{"formula": "F-43m phase of ZnTe with P-for-Te substitution at 6.25% of the Te positions (doping level 1.1×10²¹ cm⁻³)", "case": "periodically repeated neutral impurity, at the pure host's r2SCAN+rVV10 lattice constants, SOC not included", "xc": "HSE06 on r2SCAN geometries", "remark": "not checked against measurements", "free-hole count per dopant": 1, "calculated band gap of the pristine host [eV]": 2.283}
{"formula": "Be-doped BAs (F-43m, 5.7×10²⁰ cm⁻³, 1.56% of B sites substituted)", "case": "periodic neutral impurities, r2SCAN lattice of the undoped host, spin-orbit coupling neglected", "xc": "r²SCAN", "remark": "not checked against measurements", "free-hole count per dopant": 1}
{"formula": "F-43m phase of BAs with Si-for-As substitution at 3.12% of the As positions (doping level 1.1×10²¹ cm⁻³)", "case": "periodic neutral impurities, r2SCAN lattice of the undoped host, spin-orbit coupling neglected", "xc": "r²SCAN", "remark": "not checked against measurements", "free-hole count per dopant": 1}
{"formula": "F-43m phase of SiGe with Cd-for-Ge substitution at 6.25% of the Ge positions (doping level 1.5×10²¹ cm⁻³)", "case": "ordered alloy, neutral dopants in a periodic supercell, undoped r2SCAN lattice parameters, without SOC", "xc": "r²SCAN", "remark": "not checked against measurements", "free-hole count per dopant": 2}
{"formula": "InAlP₂ (space group P-4m2) in which Zn replaces 6.25% of the Al atoms (6.8×10²⁰ cm⁻³)", "case": "ordered alloy, neutral dopants in a periodic supercell, undoped r2SCAN lattice parameters, without SOC", "xc": "HSE06 on r2SCAN geometries", "remark": "not checked against measurements", "free-hole count per dopant": 1, "calculated band gap of the pristine host [eV]": 2.266}
{"formula": "F-43m phase of AlSb with Mg-for-Al substitution at 6.25% of the Al positions (doping level 1.1×10²¹ cm⁻³)", "case": "periodically repeated neutral impurity, at the pure host's r2SCAN+rVV10 lattice constants, SOC not included", "xc": "r²SCAN", "remark": "not checked against measurements", "free-hole count per dopant": 1}
{"formula": "InSb (F-43m) with Zn on 1.56% of the In sites (2.3×10²⁰ cm⁻³)", "case": "periodic array of neutral dopants, at the undoped r2SCAN+rVV10 lattice, no spin-orbit coupling", "xc": "r²SCAN", "remark": "not checked against measurements", "free-hole count per dopant": 1}
{"formula": "1.5×10²¹ cm⁻³ Tl-doped Si₃Ge (P-4m2 host, Si-site dopant fraction 4.17%)", "case": "ordered alloy host, neutral periodic dopants, site surrounded by 2 Si and 2 Ge, undoped r2SCAN lattice kept, Wyckoff site symmetry mm2, no SOC", "xc": "r²SCAN", "remark": "not checked against measurements; another form is close in energy, and other methods may prefer it", "free-hole count per dopant": 1}
{"formula": "Ge-doped BAs (F-43m, 5.7×10²⁰ cm⁻³, 1.56% of As sites substituted)", "case": "periodic neutral impurities, r2SCAN lattice of the undoped host, spin-orbit coupling neglected", "xc": "r²SCAN", "remark": "not checked against measurements", "free-hole count per dopant": 1}